r2SCAN gives Be2H8MgPu [#147] a sizes of spin moments (with spin-orbit coupling, Pu) of 4.75 μB and a net spin moment (with spin-orbit coupling) of 5.84 μB per formula unit.
r2SCAN gives Ac2LiO6Rh [#12] a states at the Fermi level of 0.34 per eV per atom.